Calculated properties

r²SCAN+rVV10 run on N2TeS2 in C2/m finished: bulk over shear modulus = 1.58, longitudinal sound speed = 3.15 km/s, transverse sound speed = 1.85 km/s, mean sound speed = 2.05 km/s, Debye temperature = 213 K, minimum lattice thermal conductivity = 0.46 W/(m K)
DFT (r2SCAN) run on Co1 Cu1 In1 Zr1 in F-43m (remark: metallic, and in good metals electrons carry most of the heat) finished: bulk over shear modulus = 1.90, longitudinal sound speed = 5.11 km/s, transverse sound speed = 2.84 km/s, mean sound speed = 3.16 km/s, Debye temperature = 373 K, minimum lattice thermal conductivity = 0.94 W/(m K)
DFT (r2SCAN) run on Lu1 Ni1 in Pnma (remark: metallic, and in good metals electrons carry most of the heat) finished: bulk over shear modulus = 3.05, longitudinal sound speed = 3.61 km/s, transverse sound speed = 1.73 km/s, mean sound speed = 1.94 km/s, Debye temperature = 219 K, minimum lattice thermal conductivity = 0.56 W/(m K)
DFT (r2SCAN) run on Ga1 O3 Sc1 in Pnma finished: bulk over shear modulus = 2.23, longitudinal sound speed = 7.86 km/s, transverse sound speed = 4.17 km/s, mean sound speed = 4.66 km/s, Debye temperature = 644 K, minimum lattice thermal conductivity = 1.9 W/(m K)
r²SCAN+rVV10 run on As2 Pd1 Sr2 in C2/m (remark: metallic, and in good metals electrons carry most of the heat) finished: bulk over shear modulus = 1.93, longitudinal sound speed = 4.19 km/s, transverse sound speed = 2.32 km/s, mean sound speed = 2.59 km/s, Debye temperature = 262 K, minimum lattice thermal conductivity = 0.57 W/(m K)
r²SCAN+rVV10 run on Na8 O6 U1 in R-3 finished: bulk over shear modulus = 2.64, longitudinal sound speed = 3.65 km/s, transverse sound speed = 1.83 km/s, mean sound speed = 2.05 km/s, Debye temperature = 238 K, minimum lattice thermal conductivity = 0.62 W/(m K)
DFT (r2SCAN) run on Ir1 Se2 Zr6 in P-62m (remark: metallic, and in good metals electrons carry most of the heat) finished: bulk over shear modulus = 2.01, longitudinal sound speed = 5.14 km/s, transverse sound speed = 2.81 km/s, mean sound speed = 3.13 km/s, Debye temperature = 344 K, minimum lattice thermal conductivity = 0.81 W/(m K)
DFT (r2SCAN) run on Al5 C3 N1 in P6₃mc finished: bulk over shear modulus = 1.42, longitudinal sound speed = 10.6 km/s, transverse sound speed = 6.39 km/s, mean sound speed = 7.07 km/s, Debye temperature = 939 K, minimum lattice thermal conductivity = 2.6 W/(m K)
r²SCAN+U run on Cs2 F6 Ni1 in Fm-3m finished: bulk over shear modulus = 2.59, longitudinal sound speed = 2.68 km/s, transverse sound speed = 1.35 km/s, mean sound speed = 1.52 km/s, Debye temperature = 168 K, minimum lattice thermal conductivity = 0.41 W/(m K)
DFT (r2SCAN) run on Mn1 Ni1 Rh2 in P4/mmm (remark: metallic, and in good metals electrons carry most of the heat) finished: bulk over shear modulus = 2.13, longitudinal sound speed = 5.75 km/s, transverse sound speed = 3.09 km/s, mean sound speed = 3.45 km/s, Debye temperature = 439 K, minimum lattice thermal conductivity = 1.2 W/(m K)
DFT (r2SCAN) run on Fe2 Pd5 in C2/c (remark: metallic, and in good metals electrons carry most of the heat) finished: bulk over shear modulus = 3.45, longitudinal sound speed = 4.77 km/s, transverse sound speed = 2.18 km/s, mean sound speed = 2.46 km/s, Debye temperature = 301 K, minimum lattice thermal conductivity = 0.86 W/(m K)
DFT (r2SCAN) run on L12-ordered CoNi₃ (remark: metallic, and in good metals electrons carry most of the heat) finished: bulk over shear modulus = 2.32, longitudinal sound speed = 6.06 km/s, transverse sound speed = 3.17 km/s, mean sound speed = 3.54 km/s, Debye temperature = 480 K, minimum lattice thermal conductivity = 1.4 W/(m K)
DFT (r2SCAN) run on Ag2 Ba2 Zn1 in C2/m (remark: metallic, and in good metals electrons carry most of the heat) finished: bulk over shear modulus = 2.56, longitudinal sound speed = 2.66 km/s, transverse sound speed = 1.35 km/s, mean sound speed = 1.51 km/s, Debye temperature = 142 K, minimum lattice thermal conductivity = 0.30 W/(m K)
DFT (r2SCAN) run on As1 Bi1 Pd5 in P4/mmm (remark: metallic, and in good metals electrons carry most of the heat) finished: bulk over shear modulus = 5.61, longitudinal sound speed = 3.91 km/s, transverse sound speed = 1.48 km/s, mean sound speed = 1.68 km/s, Debye temperature = 195 K, minimum lattice thermal conductivity = 0.58 W/(m K)
DFT (r2SCAN) run on Ga3 Sn1 Sr1 in Imm2 (remark: metallic, and in good metals electrons carry most of the heat) finished: bulk over shear modulus = 3.03, longitudinal sound speed = 3.58 km/s, transverse sound speed = 1.71 km/s, mean sound speed = 1.93 km/s, Debye temperature = 199 K, minimum lattice thermal conductivity = 0.47 W/(m K)
DFT (r2SCAN) run on Ta8 Ti1 W2 in C2/m (remark: metallic, and in good metals electrons carry most of the heat) finished: bulk over shear modulus = 2.82, longitudinal sound speed = 4.35 km/s, transverse sound speed = 2.14 km/s, mean sound speed = 2.40 km/s, Debye temperature = 275 K, minimum lattice thermal conductivity = 0.71 W/(m K)
r²SCAN+U run on Mn1 O7 P2 Zn1 in P2₁/c finished: bulk over shear modulus = 2.38, longitudinal sound speed = 7.02 km/s, transverse sound speed = 3.65 km/s, mean sound speed = 4.08 km/s, Debye temperature = 540 K, minimum lattice thermal conductivity = 1.6 W/(m K)
DFT (r2SCAN) run on Al2 Co3 Hf1 in P-3m1 (remark: metallic, and in good metals electrons carry most of the heat) finished: bulk over shear modulus = 1.57, longitudinal sound speed = 5.89 km/s, transverse sound speed = 3.46 km/s, mean sound speed = 3.83 km/s, Debye temperature = 486 K, minimum lattice thermal conductivity = 1.3 W/(m K)
DFT (r2SCAN) run on Au4 Mg3 Ni1 in P4/mmm (remark: metallic, and in good metals electrons carry most of the heat) finished: bulk over shear modulus = 3.59, longitudinal sound speed = 3.56 km/s, transverse sound speed = 1.61 km/s, mean sound speed = 1.81 km/s, Debye temperature = 212 K, minimum lattice thermal conductivity = 0.58 W/(m K)
DFT (r2SCAN) run on Cu1 Hf1 Mn1 Se4 in Imma (remark: metallic, and in good metals electrons carry most of the heat) finished: bulk over shear modulus = 2.85, longitudinal sound speed = 3.95 km/s, transverse sound speed = 1.93 km/s, mean sound speed = 2.17 km/s, Debye temperature = 230 K, minimum lattice thermal conductivity = 0.55 W/(m K)
DFT (r2SCAN) run on Al12 Mg16 Sc1 in I-43m (remark: metallic, and in good metals electrons carry most of the heat) finished: bulk over shear modulus = 2.36, longitudinal sound speed = 6.31 km/s, transverse sound speed = 3.29 km/s, mean sound speed = 3.68 km/s, Debye temperature = 406 K, minimum lattice thermal conductivity = 0.99 W/(m K)
DFT (r2SCAN) run on Al1 In2 Pd4 Sr1 in R-3m (remark: metallic, and in good metals electrons carry most of the heat) finished: bulk over shear modulus = 2.72, longitudinal sound speed = 3.77 km/s, transverse sound speed = 1.87 km/s, mean sound speed = 2.10 km/s, Debye temperature = 231 K, minimum lattice thermal conductivity = 0.57 W/(m K)
DFT (r2SCAN) run on Al1 Cr1 Ru2 in P4/mmm (remark: metallic, and in good metals electrons carry most of the heat) finished: bulk over shear modulus = 1.63, longitudinal sound speed = 6.92 km/s, transverse sound speed = 4.02 km/s, mean sound speed = 4.46 km/s, Debye temperature = 564 K, minimum lattice thermal conductivity = 1.5 W/(m K)
DFT (r2SCAN) run on EuPO4 in P21/c finished: bulk over shear modulus = 1.96, longitudinal sound speed = 5.84 km/s, transverse sound speed = 3.22 km/s, mean sound speed = 3.59 km/s, Debye temperature = 468 K, minimum lattice thermal conductivity = 1.3 W/(m K)